First-principles data

Na2CeO3 in #12 by HSE => computed direct gap Eg^dir 4.34 eV
AgScSe2 in #160 by r²SCAN+rVV10 => calculated density 5.51 g/cm3, cohesion energy 4.46 eV per atom [expt.: AgScSe2 (orthorhombic, AgErSe2 type, P212121): density 5.33 g/cm³ (X-ray density)]
KAu(SH)2 in #5 by HSE => computed direct gap Eg^dir 4.24 eV, computed E_gap with SO coupling 4.14 eV
PdAgSb in #216 by r²SCAN+rVV10 => calculated density 9.09 g/cm3, cohesion energy 3.64 eV per atom, DOS(EF) 0.429 per eV per atom
K3Ni2P2 in #12 by GGA-PBEsol => net magnetization 0.00 μB per atom
KNa2VO4 in #121 by r²SCAN => ε(0) 7.0
Lu5HfCu6Si6 in #162, no spin by r²SCAN => calculated density 8.72 g/cm3, cohesion energy 5.06 eV per atom, DOS(EF) 0.476 per eV per atom
Ge2BrCl3 in #4 by optB88-vdW => mean atomic volume 27.1 Å^3/atom
LiMgAgSn in #216 by r²SCAN => calculated density 5.73 g/cm3, cohesion energy 2.60 eV per atom, DOS(EF) 0.162 per eV per atom
ScSbCl6 in #146 by r²SCAN+rVV10 => calculated density 2.87 g/cm3, energy relative to competing phases 39 meV/atom, cohesion energy 3.63 eV per atom
Li2CuCoO4 in R-3m by r²SCAN+U => calculated density 5.05 g/cm3, energy relative to competing phases 15 meV/atom
K2S2O5 in #11 by HSE => computed E_gap 4.75 eV